Calculated properties

| formula | space group | system | functional | remark | ΔEf [eV/atom] | experimental value |
|---|---|---|---|---|---|---|
| monoclinic S5Se | C2 | - | PET-OMAD-S (machine-learned potential) | doubtful: it includes the strain energy of another functional's geometry | 0.02 | - |
| hexagonal Si2W | P6_222 | - | PET-OMat-S (machine-learned potential) | - | -0.26 | Si2W (C11 tetragonal, I4/mmm): formation enthalpy = -22 kcal/mol |
| CoRuNi3Si10 | Imm2 | - | SCAN | doubtful: it includes the strain energy of another functional's geometry | -0.41 | - |
| orthorhombic As3Ga5P2 | Imm2 | - | LDA | doubtful: it includes the strain energy of another functional's geometry | -0.34 | - |
| rhombohedral Al4CoRu | R-3m | - | PBEsol | doubtful: it includes the strain energy of another functional's geometry | -0.28 | - |
| triclinic Al2PbSi4SnY4 | P-1 | - | PBE | doubtful: it includes the strain energy of another functional's geometry | -0.49 | - |
| monoclinic GeO12Si4Sn | C2 | - | TPSS | doubtful: it includes the strain energy of another functional's geometry | -2.40 | - |
| TiTaV2O8 | P2/m | - | r2SCAN | doubtful: it includes the strain energy of another functional's geometry | -2.93 | - |
| cubic Gd2O3 | - | - | SevenNet-0+D3(BJ) (machine-learned potential) | - | -3.59 | formation enthalpy = -1830 kJ/mol (C-type cubic (bixbyite), 298 K) |
| triclinic Al6BGaP8 | P1 | - | r2SCAN | - | -0.60 | - |
| tetragonal Bi2Th | P4/nmm | - | PET-OMat-S (machine-learned potential) | - | -0.50 | - |
| monoclinic Al4GaInN6 | Cm | - | PET-MAD-S 1.6 (machine-learned potential) | - | -1.22 | - |
| monoclinic S4Se2Sn3Te2Ti | C2/m | - | r2SCAN | - | -0.57 | - |
| monoclinic Hf2NiPt5Si8 | Pm | - | PBEsol | - | -0.57 | - |
| RuIrSi2 | P4/mmm | - | PET-OMAD-S (machine-learned potential) | - | -0.55 | - |
| orthorhombic BiCdClS2 | Pnma | - | PBEsol | - | -0.69 | - |
| trigonal Cr3N6Nb2Ta | P31m | - | SCAN | doubtful: it includes the strain energy of another functional's geometry | -0.74 | - |
| monoclinic Al2CoRu | P2_1 | - | LDA | - | -0.45 | - |
| rhombohedral Fe6Ge3LiSi | R3m | - | PBEsol | - | -0.27 | - |
| monoclinic GaInO3 | Cm | - | LDA | - | -1.87 | - |
| orthorhombic O4ScTa | Cmmm | - | MACE-MPA-0 (machine-learned potential) | - | -3.33 | - |
| hexagonal MgS | P6_3mc | - | PET-OMat-S (machine-learned potential) | - | -1.42 | MgS (Fm-3m): formation enthalpy = -347 kJ/mol (298 K) |
| monoclinic C3HfN3Nb3Ti2 | Cm | - | MACE-MPA-0 (machine-learned potential) | - | -1.13 | - |
| trigonal Al2As9Ga4In6N3 | P3m1 | - | r2SCAN | doubtful: it includes the strain energy of another functional's geometry | -0.20 | - |
| rhombohedral N2TiZr | R-3m | - | PET-OMat-S (machine-learned potential) | - | -1.75 | - |
| tetragonal Mn7N2V | P4/mmm | - | LDA | doubtful | -0.36 | - |
| monoclinic Pb3S3Se2Sn2 | C2/m | - | r2SCAN | - | -0.56 | - |
| orthorhombic NbO4P | Pna2_1 | - | SevenNet-0 (machine-learned potential) | - | -2.09 | - |
| orthorhombic CoFePd2 | Pmmm | - | PET-OMat-S (machine-learned potential) | - | -0.01 | - |
| monoclinic AlInO3 | Cc | - | PBE+D3 | doubtful: it includes the strain energy of another functional's geometry | -2.12 | - |
| orthorhombic HfN3Ti2 | Immm | - | SevenNet-l3i5 (machine-learned potential) | - | -1.76 | - |
| rhombohedral Sb2SeTe2 | R3m | atomically thin sheet, 1 monolayer | PET-OMat-S+D3(BJ) (machine-learned potential) | - | -0.09 | - |